{"formula": "gas-phase dissociative ionization e⁻ + Ga(CH2tBu)Cl2 → GaCl2⁺ + CH2tBu + 2 e⁻", "xc": "PBE0-D3(BJ)//ωB97X-D3(BJ)", "remark": "not checked against measurements", "thermodynamic threshold energy at 0 K [eV]": 11.22}
{"formula": "the reactant complex of the gas-phase protolysis Ir(acac)(CO)2 + HN(CH3)2 → Ir(N(CH3)2)(CO)2 + Hacac", "case": "singlet; Hacac: acetylacetone (enol), acac: acetylacetonate", "xc": "PW6B95-D3(BJ)//ωB97X-D3(BJ)", "remark": "not checked against measurements", "298 K enthalpy referenced to the isolated reactants [kJ/mol]": -9.3}
{"formula": "the reaction Co(acac)2* + H* → Co(acac)* + Hacac* on Si-terminated CoSi2(111)", "case": "Hacac: acetylacetone (enol), acac: acetylacetonate", "xc": "harmonic transition-state theory on r2SCAN+rVV10//rev-vdW-DF2", "remark": "the same calculation in rev-vdW-DF2 missed its lab check on barriers; a lower path, on which other bonds change too, may exist; only an estimate, as no saddle converged", "log10 of the forward rate constant in s⁻¹ at 200 °C, per site at unit coverages": 4.7, "log10 of the forward rate constant in s⁻¹ at 300 °C, per site at unit coverages": 6.7, "log10 of the forward rate constant in s⁻¹ at 400 °C, per site at unit coverages": 8.1, "log10 of the backward rate constant in site⁻¹ s⁻¹ at 300 °C and unit coverages": 6.9}
{"formula": "Pca2₁ ZrO₂ with 3.12% Mg on cation sites, compensated by vacancies on 1.56% of O sites", "case": "clamped to the polar phase's (111) plane at +2% biaxial strain, in its own lowest orientation, one quasi-random Zr31MgO63 cell", "xc": "LDA", "remark": "not checked against measurements", "theoretical bandgap energy (counting any defect levels) [eV]": 3.58}
{"formula": "CH₃CHCH₂(a) → CH₂CHCH₂(a) + H(a) on CoAl(110)-Al/Co", "xc": "r2SCAN+rVV10//rev-vdW-DF2", "remark": "not checked against measurements; the slab's lower magnetic state isn't used", "Δ_rE for separately adsorbed species [eV]": -0.21}
{"formula": "gas-phase dissociation Si(allyl)Me3 → SiMe3 + allyl", "xc": "B2GP-PLYP-D3(BJ)//ωB97X-D3(BJ)", "remark": "not checked against measurements", "BDE(0 K) [eV]": 3.24}
{"formula": "SiH₃CH₃ on Si-terminated Mo₃Si(110)", "xc": "rev-vdW-DF2", "minimum adsorbate–surface Si–Mo distance [Å]": 2.67, "shortest bond between an Si atom of the adsorbate and an Si atom of the surface [Å]": 2.77, "minimum adsorbate–surface H–Mo distance [Å]": 1.82, "intra-adsorbate C–H bond length [Å]": 1.10, "intra-adsorbate C–Si bond length [Å]": 1.89, "longest Si-H bond length in the adsorbate [Å]": 1.71}
{"formula": "amorphous InGaZnO₄ with a surface OH density of 6.9 nm⁻²", "case": "surface O atom (bonded to H and Ga, and to In of the adsorbate; donating an H bond to O; 1.7 Å below the adsorbate-free surface's top heavy atom) beside the adsorbed product of the step O-In(NMe2)2* + H2O → O-In(NMe2)(OH)* + HNMe2 (earlier: In(NMe2)3 monomer binds at O-H and loses NMe2 as HNMe2), coverage 0.86 per nm²", "xc": "r2SCAN ΔSCF on r2SCAN+rVV10 geometries", "remark": "its lab check passed, but had no case like this; one small patch, and a learned potential made the glass; the surface is metastable, as it has a lower form; the product may have lower forms", "O 1s binding energy (referenced to the vacuum level of the adsorbate-free surface, calibrated to one measured line) [eV]": 535.80, "ΔBE(O 1s) vs. the substrate peak [eV]": 1.25, "initial-state component of the O 1s binding energy shift with respect to the substrate line [eV]": 0.35, "O 1s XPS shift due to final-state effects, measured from the substrate's own peak [eV]": 0.90}
{"formula": "diamond cubic Si", "sg": "Fd-3m", "case": "interstitial Zr, charge 0, spin 1, about C3v symmetry, nucleus: Si with 4 Si at 2.35 to 2.36 Å, 5.96 Å from the atom with the most spin, mean of 6 alike", "xc": "PBEsol on HSE06 geometries", "remark": "the ground state is unsure; not fully relaxed; the isotropic part lacks core polarization", "²⁹Si isotropic hyperfine coupling constant [MHz]": -7.32, "²⁹Si anisotropic hyperfine parameter b (with A∥ = a + 2b) [MHz]": -0.51}
{"formula": "titanium atom replacing aluminum at the Σ3 [11̄0](112) symmetric tilt grain boundary in IrAl of CsCl type", "case": "one solute atom per 0.88 nm²", "xc": "PBEsol", "remark": "not checked against measurements", "Rice-Wang ΔW_sep per solute, most favorable free-surface site on either side of the fracture (< 0 embrittling) [eV]": -0.19}
{"formula": "Sb-doped wurtzite GaN with Sb on 16.7% of cation sites", "case": "stress-free, one quasi-random Ga40Sb8N48 cell, single domain", "xc": "r2SCAN+rVV10", "remark": "not checked against measurements; the gap is narrow, which makes responses unsure", "C11 [GPa]": 292, "C12 [GPa]": 108, "C13 [GPa]": 95, "C33 [GPa]": 311, "C44 [GPa]": 78}
{"formula": "process e⁻ + TaF₄(NCO) → TaF₄ + NCO⁻ (dissociative attachment, gas phase)", "xc": "ωB97M-V//ωB97X-D3(BJ)", "remark": "not checked against measurements", "thermodynamic threshold energy at 0 K [eV]": 1.07}
{"formula": "cubic GaSb", "case": "Si on the Sb site (Si_Sb)", "xc": "DD-RSH-CAM", "remark": "this method missed its lab check", "max. stable charge state q [e]": 0.00, "lower limit of the stable charge states [e]": -1}
{"formula": "OH-terminated amorphous Al₂O₃ (7.2 OH nm⁻²)", "case": "reaction O-H* + MoCl5 → O-MoCl4* + HCl at a full inhibitor layer of butyl(dimethylamino)dimethylsilane (bound by SiMe2(nBu)(NMe2) + H* → SiC6H15* + C2H7N; 2.7 per nm²), 1.11 nm² cell", "xc": "r2SCAN+rVV10", "remark": "not checked against measurements; a higher saddle may lie on the way; from a constrained structure, not a true saddle; one patch of a glass that a learned potential made; the slab has a lower form", "transition-state energy referenced to the reactants at infinite separation [eV]": 2.39, "activation barrier relative to the adsorbed state [eV]": 3.04, "change in transition-state energy due to the inhibitor (inhibited − uninhibited, most favorable site on each) [eV]": 3.71}
{"formula": "gas-phase dissociation AlMe(OMe)2 → AlMe(OMe) + OCH3", "xc": "r2SCAN-D4//ωB97X-D3(BJ)", "remark": "not checked against measurements", "BDE(0 K) [eV]": 4.62}
{"formula": "gas-phase reaction Al(OEt)3 + H2O → Al(OH)(OEt)2 + EtOH", "xc": "transition-state theory on PBE0-D3(BJ)", "remark": "not checked against measurements; the saddle lies below the separated products; the reactants first form a complex; the barrier from the reactants' complex may be much higher; at the collision or kT/h limit", "common logarithm of the pseudo-unimolecular rate constant in s⁻¹ at 400 °C with the co-reactant at 100 Pa": 6.9}
{"formula": "reaction Mo((CH3)3CN)2(N(CH3)2)2(g) + 3 CH3CH(CH3)OH(g) → Mo(s) + 3 CH3C(CH3)O(g) + 4 CH3NCH2(g) + 4 CH4(g)", "xc": "optB88-vdW//rev-vdW-DF2", "remark": "this method missed its lab check, putting depositions too far uphill", "electronic contribution to the reaction energy [eV]": 4.14, "ΔG_rxn (200 °C, each gas at 1 bar) [eV]": -1.92, "ΔG_rxn (300 °C, each gas at 1 bar) [eV]": -3.03, "ΔG_rxn (400 °C, each gas at 1 bar) [eV]": -4.12}
{"formula": "gas-phase dissociation SeH(NEtMe) → Se(NEtMe) + H", "xc": "PBE0-D3(BJ)//ωB97X-D3(BJ)", "remark": "not checked against measurements", "BDE(0 K) [eV]": 2.61}
{"formula": "a-Ga-Zn-O (cation ratio Ga:Zn = 1:5)", "case": "H atom (neighbours Zn at 1.81 Å (which has 3 O), Zn at 1.83 Å (2 O), Zn at 1.84 Å (3 O); nearest O at 2.83 and 2.91 Å) at an O vacancy holding one H (charge -1; as H on metal; the missing O was bonded to 4 Zn; nearest metals Zn at 1.8 Å, Zn at 1.8 Å, Zn at 2.2 Å, Zn at 2.7 Å and Zn at 3.3 Å)", "xc": "r2SCAN", "remark": "such values missed their lab check, which had only other elements; a learned potential made the glass; metals trap two of the electrons, and in HSE06 such forms are almost never as stable as charge +1", "NQCC C_Q for ²H [MHz]": -0.038, "electric-field-gradient (EFG) asymmetry η": 0.14}
{"formula": "substitutional Rh on the Ru site in amorphous Ru₅₀Zr₅₀", "case": "mean over sites", "xc": "r2SCAN", "remark": "this method missed its lab check; a learned potential made the glass; sites were chosen for an easy hop of the host's atom", "ΔE_a vs Ru self-diffusion, vacancy hop (barrier difference − binding) [eV]": -0.07}
{"formula": "a-In-Zn-O (cation ratio In:Zn = 1:3)", "case": "Zn atom (bonded to 5 O at 2.01 to 2.15 Å) (the higher in coupling of 2 such), defect-free, quenched sample 2", "xc": "r2SCAN", "remark": "such values missed their lab check; a learned potential made the glass", "⁶⁷Zn quadrupole coupling constant (C_Q) [MHz]": 26.9, "electric-field-gradient (EFG) asymmetry η": 0.13}
{"formula": "thermal ALD of Ni2Si on Ni-terminated δ-Ni2Si(100) (axes b < a < c) from Ni(Me-amd)2, then Si3H8", "case": "doses: 10 Pa for 2 s then 100 Pa for 10 s, with 5 s purges, Me-amd: N,N'-dimethylacetamidinate", "xc": "a mean-field microkinetic model on optB88-vdW//rev-vdW-DF2 (worse than guessing on published processes)", "remark": "this model missed its lab check; growth from the precursor alone may be false; the precursor already loosens a ligand as it lands; the model has no sink for the precursor's carbon, so any that stays limits growth; saturation is unsure, as dense layers rebuild the surface; unlimited, CVD-like growth from an endless supply of gas, off the film's composition, with solid C favoured", "net areal density of Ni atoms added per cycle at 100 °C [atoms/nm²]": 500, "net areal density of Si atoms added per cycle at 100 °C [atoms/nm²]": 1000, "net areal density of Ni atoms added per cycle at 200 °C [atoms/nm²]": 76000, "net areal density of Si atoms added per cycle at 200 °C [atoms/nm²]": 150000, "net areal density of Ni atoms added per cycle at 300 °C [atoms/nm²]": 140000, "net areal density of Si atoms added per cycle at 300 °C [atoms/nm²]": 290000}
{"formula": "zincblende Ge₀.₅Si₀.₅", "sg": "#216", "case": "Ru on the Ge site (Ru_Ge)", "xc": "r2SCAN", "nearest-neighbour distance d_NN of Ru (neighbour: Si), charge 0 [Å]": 2.32, "Ru off-site displacement, q = 0 [Å]": 0.05, "nearest-neighbour distance d_NN of Ru (neighbour: Si), charge -1 [Å]": 2.29, "Ru off-site displacement, q = -1 [Å]": 0.13}
{"formula": "BCl₃ adsorbate on (2×1)-reconstructed diamond(100) terminated by one H per surface dimer atom", "case": "coverage 0.99 per nm², intact", "xc": "RPBE-D3//r2SCAN+rVV10", "remark": "not checked against measurements", "electronic adsorption energy ΔE_ads, exothermic negative [eV]": -0.30}
{"formula": "reaction Cu(hfac)2* → Cu(hfac)* + hfac* on Al-terminated θ-CuAl2(001) precovered with 2.7 C2H5 per nm²", "case": "1.83 nm² cell, hfac: hexafluoroacetylacetonate", "xc": "optB88-vdW//rev-vdW-DF2", "remark": "the same calculation in rev-vdW-DF2 missed its lab check on clean surfaces' barriers; the surface itself rearranges; it may split as it lands; DFT didn't follow the whole path", "transition-state energy relative to the adsorbed reactant [eV]": 0.28}
{"formula": "fluorite-type LaH₂", "case": "r2SCAN structure", "xc": "r2SCAN + Boltzmann transport with a constant mean free path", "remark": "not checked against measurements", "orbital magnetoresistance with the field perpendicular to the current (three-axis average, field × mean free path = 100 T nm) [%]": 0.12, "orbital magnetoresistance with the field perpendicular to the current (three-axis average, field × mean free path = 1000 T nm) [%]": 8.8, "orbital LMR at B × MFP = 100 T nm (mean of three axes) [%]": 0.031, "orbital LMR at B × MFP = 1000 T nm (mean of three axes) [%]": 2.3}
{"formula": "C₂H₄ + F⁻ channel of DEA to gaseous CH₂FCH₂", "case": "parent molecule: 2-fluoroethyl radical", "xc": "B2GP-PLYP-D3(BJ)//ωB97X-D3(BJ)", "remark": "not checked against measurements", "thermodynamic threshold energy at 0 K [eV]": -1.37}
{"formula": "gas-phase dissociative ionization e⁻ + GaMe2(OSiH3) → GaMe2 + SiH3O⁺ (rearranged) + 2 e⁻", "xc": "r2SCAN-D4//ωB97X-D3(BJ)", "remark": "not checked against measurements", "thermodynamic threshold energy at 0 K [eV]": 11.10}
{"formula": "the transition state of the gas-phase ligand exchange MoF6 + AlCl3 → MoClF5 + AlCl2F", "case": "singlet path, step 1 of 2", "xc": "ωB97X-V", "Mo–F distance (bond broken in the reaction) [Å]": 2.00, "Mayer bond order for the molybdenum–fluorine bond that undergoes cleavage in the reaction": 0.46, "Al–Cl distance (bond broken in the reaction) [Å]": 2.13, "Mayer bond order for the aluminum–chlorine bond that undergoes cleavage in the reaction": 1.01, "Mo-Cl bond distance (bond that forms during the reaction) [Å]": 3.34, "Mo–Cl Mayer BO (bond made in the reaction)": 0.23}
{"formula": "orthorhombic Ni₅Al₃", "sg": "#65", "case": "vacant Al site (Va_Al), site of multiplicity 4 and symmetry m2m, with the a axis shorter than b", "xc": "r2SCAN + dilute-defect thermodynamics", "remark": "this method missed its lab check on diffusion in compounds", "effective formation energy at 300 °C in the stoichiometric crystal [eV]": 1.93, "apparent defect formation energy at 300 °C, 0.2 at.% excess Al [eV]": 2.20, "apparent defect formation energy at 300 °C, 0.2 at.% excess Ni [eV]": 1.66}
{"formula": "bare, unpassivated (100) TiN", "case": "surface Ti atom (bonded to 5 N and H; 0.1 Å below the adsorbate-free surface's top heavy atom) beside intact adsorbed SiHCl3, coverage 0.86 per nm²", "xc": "r2SCAN on r2SCAN+rVV10 geometries", "remark": "at best metastable, as a reacted form is lower", "ground-state partial charge on Ti from Bader analysis [e]": 1.79, "net Bader charge of the core-ionized titanium atom, core-hole charge included [e]": 1.42}
{"formula": "aqueous conversion of [Cu(C3H3NS)(H2O)3]⁺ (distorted tetrahedral, singlet, ligand bound by 1 ring N) to [Cu(C3H3NS)(H2O)2]⁺ (T-shaped, singlet, ligand bound by 1 ring N)", "case": "balanced by liquid water; ligand, in any protonation state: thiazole", "xc": "r2SCAN-D4/SMD//B3LYP-D4 with no outer waters", "remark": "not checked against measurements", "standard-state Gibbs free energy change (25 °C) [kJ/mol]": -2.7}